First-principles data

Compound, Symmetry, System, Method, Remark, Result
Ti₄PtCu, Cmmm, -, DFT (PBEsol), doubtful: it relaxed to a cell whose proportions differ from the given one's by over 8%, D(E) averaged from about 0.4 eV below to about 0.4 eV above E_F 0.838 states/eV per atom; maximum zone-centre phonon frequency ω_max of the modelled cell 322.8 cm-1
smithsonite (zinc carbonate), R3̄c, at 1.5 GPa, TPSS, -, calculated lowest direct band-gap energy E_dir 4.876 eV
W2IrRu, I4/mmm, -, vdW-DF-cx, without LO-TO splitting, highest-frequency Γ mode without LO–TO splitting 206 cm-1
Ti₃WPd₂, Cmmm, at 3 GPa, PET-MAD-S 1.6 (machine-learned potential), -, average volume per atom 15 A^3/atom